Computed values

* AgBP2S6, isolated sheet, +1.5% biaxial strain in its plane: r2SCAN+rVV10 electron affinity 4.50 eV
* MgCdNF (space group P3m1), on the lattice of MgZnNF: r2SCAN (remark: doubtful) density of states within about 0.2 eV of the Fermi level 0.069 states/eV per atom
* ordered Zr0.75Hf0.25O2 (space group P-4m2), -1% biaxial strain in the (001) plane: PBE (remark: doubtful) hole mass (harmonic mean over directions) 1.189 m_e
* Cs2NaYCl6 (space group Fm-3m), at 1 GPa: HSE06@PBE calculated band gap 6.67 eV